DFT results

Task: estimate the r2SCAN result for Ti2N in #227.
Answer: theoretical density 4.92 g/cm^3, energy of cohesion 6.09 eV atom⁻¹ and total DOS at the Fermi energy 0.765 per eV per atom
In experiments on Ti2N (P42/mnm), the density is 4.91 g/cm³ (X-ray density).

Task: estimate the r2SCAN result for HfPdSi in #62.
Answer: theoretical density 10.83 g/cm^3, decomposition energy ΔEd (compound minus competing phases) -84 meV per atom, energy of cohesion 6.05 eV atom⁻¹ and total DOS at the Fermi energy 0.06 per eV per atom

Q: What does PBEsol give for Zr6FeBi2 in #189?
A: The theoretical density is 8.81 g/cm^3, the decomposition energy ΔEd (compound minus competing phases) is -48 meV per atom and the total DOS at the Fermi energy is 1.00 per eV per atom.

Task: estimate the r2SCAN result for TbNb6Sn6 in #191.
Answer: theoretical density 8.53 g/cm^3, decomposition energy ΔEd (compound minus competing phases) -21 meV per atom and total DOS at the Fermi energy 0.17 per eV per atom

Task: estimate the r²SCAN+U result for BiMn2O6 in P-31m.
Answer: theoretical density 6.87 g/cm^3 and decomposition energy ΔEd (compound minus competing phases) -12 meV per atom

Q: What does r²SCAN+rVV10 give for Zn2GeSe4 in I-4?
A: The theoretical density is 5.26 g/cm^3, the decomposition energy ΔEd (compound minus competing phases) is 7 meV per atom and the energy of cohesion is 3.20 eV atom⁻¹.

Task: estimate the r²SCAN+rVV10 result for Hf2NbIn in #123.
Answer: theoretical density 11.36 g/cm^3, decomposition energy ΔEd (compound minus competing phases) -3 meV per atom, energy of cohesion 5.89 eV atom⁻¹ and total DOS at the Fermi energy 0.83 per eV per atom

Task: estimate the r²SCAN+rVV10 result for Cs2TeO4 in #62.
Answer: theoretical density 4.73 g/cm^3, decomposition energy ΔEd (compound minus competing phases) -93 meV per atom and energy of cohesion 3.79 eV atom⁻¹

Task: estimate the r2SCAN result for Mg2ZnS3 in #36.
Answer: theoretical density 2.69 g/cm^3, decomposition energy ΔEd (compound minus competing phases) 24 meV per atom and energy of cohesion 3.71 eV atom⁻¹

Q: What does r2SCAN give for Mn2CoGe3 in #65?
A: The theoretical density is 7.24 g/cm^3, the decomposition energy ΔEd (compound minus competing phases) is 88 meV per atom, the energy of cohesion is 3.88 eV atom⁻¹ and the total DOS at the Fermi energy is 0.37 per eV per atom.

Q: What does r2SCAN give for CaPr2 in #139?
A: The theoretical density is 4.64 g/cm^3, the decomposition energy ΔEd (compound minus competing phases) is 28 meV per atom and the total DOS at the Fermi energy is 1.16 per eV per atom.

Q: What does r2SCAN give for Y2InSn3 in #38?
A: The theoretical density is 6.87 g/cm^3, the decomposition energy ΔEd (compound minus competing phases) is 25 meV per atom, the energy of cohesion is 4.02 eV atom⁻¹ and the total DOS at the Fermi energy is 0.52 per eV per atom.